DFT results

| Formula | System | Method | Remark | Log10 of the uptake rate on Mo(110) over that on SiO2 (150 °C) | Log10 of the uptake rate on Mo(110) over that on SiO2 (250 °C) |
|---|---|---|---|---|---|
| pair of bare Mo(110) and, as its reference, amorphous SiO2 with 4.1 OH/nm² | initial uptake of bis(tert-butylimido)bis(dimethylamido)molybdenum after the inhibitor (dimethylamino)trimethylsilane (100 Pa; a layer with a one-molecule gap in each cell wherever it stays), p_precursor = 10 Pa | transition-state theory on optB88-vdW//r²SCAN+rVV10 (no better than guessing on published processes) | r2SCAN+rVV10 missed its lab check on sticking probabilities; first steps on ideal surfaces, not a film's selectivity; one patch of a glass that a learned potential made; the slab has a lower form; this approach missed its lab check on selectivity; uptake on Mo(110) may be too high; uptake on SiO2 is rough | 0.0 | 0.8 |